First-principles data

crystal & symmetry & theory & remark & total magnetic moment per atom [μB/atom] \\
\hline
TlSbF$_{6}$ & R$\bar{3}$, No. 148 & r2SCAN+rVV10 & - & 0.0 \\
sodium copper telluride (NaCuTe) & P$\bar{4}$3m, No. 215 & r2SCAN & - & 0.0 \\
Pd-Tl-Pb compound Pd$_{3}$Tl$_{4}$Pb$_{2}$ & P6/mmm, No. 191 & r2SCAN & - & 0.0 \\
Heusler VFe$_{2}$Ge & - & r2SCAN & - & 0.0 \\
Ta2Ni9Bi & I4/mmm & r2SCAN & - & 0.0 \\
alpha-AgF$_{2}$ & Pbca, No. 61 & r2SCANh & - & 0.0 \\
CoZn$_{2}$SbO$_{6}$ & R3, No. 146 & r2SCAN+U & - & 0.0 \\
sodium technetium oxide (Na$_{2}$TcO$_{2}$) & C2/m, No. 12 & r2SCAN & - & 0.0 \\
zirconium titanium silicide (ZrTi$_{2}$Si$_{6}$) & Cmcm, No. 63 & r2SCAN & - & 0.0 \\
gadolinium scandium osmium chloride (Gd$_{2}$Sc$_{2}$OsCl$_{4}$) & C2/c, No. 15 & r2SCAN & - & 0.0 \\
tantalum rhodium silicide (TaRhSi) & Pnma, No. 62 & PBE & - & 0.0 \\
lithium nickel iron fluoride (LiNiFe$_{2}$F$_{7}$) & P$\bar{1}$, No. 2 & r2SCAN+U & - & 0.5 \\
Ti-Nb-Bi compound Ti$_{2}$NbBi & P4/mmm, No. 123 & r2SCAN & - & 0.0 \\
cesium niobium sulfide (CsNb$_{3}$S$_{6}$) & P6$_{3}$/mcm, No. 193 & r2SCAN & - & 0.1 \\
actinium nickel manganese oxide (Ac$_{2}$NiMnO$_{6}$) & C2/m, No. 12 & r2SCAN+U & - & 0.5 \\
Hf2BCl2 & P-3m1 & HSE06+D3 & - & 0.0 \\
nickel hydride (Ni$_{3}$H) & P6$_{3}$22, No. 182 & r2SCAN & - & 0.4 \\
Sc2GaAs & Cmcm & r2SCAN & - & 0.0 \\
Mn$_{4}$KAsSe$_{3}$ & C2/m, No. 12 & r2SCAN+rVV10 & - & 0.0 \\
U$_{3}$N$_{4}$S & R$\bar{3}$m, No. 166 & HSE06 & - & 0.5 \\
indium chromium fluoride (InCrF$_{5}$) & P$\bar{1}$, No. 2 & r2SCAN+U+rVV10 & the magnetic order is undecided & 0.0 \\
Ir5Se6Br3 & P1 & r2SCAN+rVV10 & - & 0.0 \\
antiperovskite Ca$_{3}$SbN & - & r2SCAN & - & 0.0 \\
nickel technetium oxide (NiTcO$_{3}$) & R3c, No. 161 & HSE06 & - & 0.0 \\